| compound | space group | case | theory | result |
|---|---|---|---|---|
| intermetallic AlCu | #166 | - | PBE+rVV10L | electronic density of states near the Fermi level (within about 0.2 eV) 0.331 states/eV per atom; Fermi velocity averaged over the Fermi surface 9.414 10⁵ m/s |
| MnP-type PtSi | - | - | revPBE | electronic density of states near the Fermi level (within about 0.2 eV) 0.225 states/eV per atom |
| titanium niobium silicide (TiNbSi2) | #65 | (001) biaxial strain, ε = -2.4% | WC | electronic density of states near the Fermi level (within about 0.2 eV) 0.554 states/eV per atom |
| Ga2SeTe2 | #166 | - | TPSS | electronic density of states near the Fermi level (within about 0.2 eV) 0.396 states/eV per atom |
| ordered Li3Cd0.5Zn0.5 | #166 | (0001) biaxial strain, ε = -3.6% | LDA | electronic density of states near the Fermi level (within about 0.2 eV) 0.402 states/eV per atom; ΔE vs. the undeformed cell 8.749 meV per atom; direction-averaged in-plane stress σip (positive for tension) -2.454 GPa |
| hexagonal close-packed Zr | - | (10-10) biaxial strain, ε = +1.5% | PBE | electronic density of states near the Fermi level (within about 0.2 eV) 1.065 states/eV per atom; direction-averaged in-plane stress σip (positive for tension) 2.379 GPa |
| intermetallic Mg2ScTa | #25 | - | vdW-DF2 | electronic density of states near the Fermi level (within about 0.2 eV) 0.924 states/eV per atom |
| Si3C2 | #44 | at a pressure of 20 GPa | LAK | electronic density of states near the Fermi level (within about 0.2 eV) 0.153 states/eV per atom |
| Ni2CeSiGe | #107 | +3.38% [001]/[110] shear strain | PBE | electronic density of states near the Fermi level (within about 0.2 eV) 1.345 states/eV per atom; ΔE vs. the undeformed cell 3.104 meV per atom; shearing stress 1.962 GPa |
| vanadium boride (V3B2) | #127 | +3% [001]/[100] shear strain | BLYP | electronic density of states near the Fermi level (within about 0.2 eV) 0.361 states/eV per atom |
| TaNb3N4 | Cmmm | - | r2SCAN+rVV10 | electronic density of states near the Fermi level (within about 0.2 eV) 0.449 states/eV per atom |
| intermetallic VCuNi | #44 | - | PBE | electronic density of states near the Fermi level (within about 0.2 eV) 0.736 states/eV per atom; Fermi velocity averaged over the Fermi surface 3.294 10⁵ m/s |
| intermetallic ScTi6V | #187 | - | PBE | electronic density of states near the Fermi level (within about 0.2 eV) 1.143 states/eV per atom |
| intermetallic Pt7Au | #225 | - | PBE | electronic density of states near the Fermi level (within about 0.2 eV) 1.497 states/eV per atom |
| CrTe2 | - | sheet, +1.6% uniaxial strain along a shortest lattice vector | PBEsol | electronic density of states near the Fermi level (within about 0.2 eV) 0.629 states/eV per atom; spin polarisation near the Fermi level 70.48 %; max. atomic spin moment ms 2.470 μB; ΔE vs. the undeformed cell 1.001 meV per atom; σ2D (uniaxial, tensile positive) 0.676 N/m |
| HfNbCN | P-6m2 | - | PBE | electronic density of states near the Fermi level (within about 0.2 eV) 0.408 states/eV per atom; Fermi velocity averaged over the Fermi surface 5.814 10⁵ m/s |